Computed values

Crystal  Space group  System  Method  Remark  Result
IrAl3  P63/mmc  Na3As-type structure, in tension along [2-1-10], other stresses relaxed  r2SCAN meta-GGA  past the first instability in r2SCAN  volumetric strain at a tensile strain of 20% 12.0 %; volumetric strain at a tensile strain of 22.5% 13.6 %; volumetric strain at a tensile strain of 25% 15.3 %; volumetric strain at a tensile strain of 27.5% 16.9 %
CoAl (cobalt monoaluminide)  Pm-3m  one-dimensional strain normal to (111), laterally clamped  r2SCAN meta-GGA  run without spin, though a magnetic state lies lower at the highest stress  volumetric strain at a tensile strain of 18% 18.0 %; volumetric strain at a tensile strain of 21% 21.0 %; volumetric strain at a tensile strain of 24% 24.0 %; volumetric strain at a tensile strain of 27% 27.0 %; volumetric strain at a tensile strain of 30% 30.0 %; volumetric strain at a tensile strain of 33% 33.0 %